Calculated properties

## ScYAl2N4 in P2/m
PBEsol results
orientationally averaged effective hole mass (harmonic average): 0.459 m_0
modulus of rigidity (Hill average): 128.9 GPa
Young's modulus E in the Hill approximation: 322.0 GPa